Crystal  Space group  Case  Method  Remark  Result
TlIn4I5  R-3m  neutral vacant In site (site 1 of 2), 30-atom host supercell, chemical potentials taken from the elemental phases  r2SCAN meta-GGA  -  formation enthalpy 0.76 eV
(100)-oriented NaCuZrTe3 surface  Pnma  7.4 Å thin film  MACE-MPA-0+D3(BJ) (machine-learned potential)  -  surface energy σ 0.38 J m-2
Li2CdSb  -  (110) slab, with a thickness of about 7 Å  WC  -  D(E) averaged from about 0.2 eV below to about 0.2 eV above EF 0.317 states/eV per atom
MnTiF6 (manganese fluorotitanate)  Fm-3m  (001) surface plane, 15.8 Å thin film  MACE-MPA-0 (machine-learned potential)  -  surface energy σ 0.33 J m-2
K3LiIrO4  C2/c  -  r2SCAN+D3(BJ)-ATM  -  highest spin magnetic moment among all atomic sites 1.368 Bohr magnetons
LaRuSn  C2/m  -  r2SCAN meta-GGA  -  D(E) averaged from about 0.2 eV below to about 0.2 eV above EF 0.398 states/eV per atom
TaMn2B4  Immm  P substituting for B (3-fold site), 1 in 20  DFT (PBEsol)  -  substitution energy E_sub 2.56 eV
Ni9Ga3B2C  P-3m1  -  DFT (PBEsol)  doubtful: the cell and its end members may not have kept one structure  mixing energy relative to Ni3GaC and Ni3GaB in the Pm-3m structure -1.099 meV atom⁻¹
MgSeO4 (magnesium selenate)  I-4  -  N12-SX  -  calculated min. direct gap 6.288 eV
Zn2SiO4 (zinc orthosilicate)  I-42m  (101) surface plane, 12.1 Å thin film  DFT-LDA  -  CBM depth below vacuum 4.69 eV
Sr8Sb5Te  I-4  -  r2SCAN meta-GGA  -  cell length a 9.996 angstrom; c 10.01 angstrom
Zr2Ti4CrN7  I4/mmm  Mn-on-Ti substitution (site 1 of 2), 25% Mn-doped  optB88-vdW  not the ground state  D(E) averaged from about 0.4 eV below to about 0.4 eV above EF 0.444 states/eV per atom; spin polarization P close to the Fermi level 3.23 %; net magnetic moment of the simulation cell (spin only) 6.094 Bohr magnetons; highest spin magnetic moment among all atomic sites 3.398 Bohr magnetons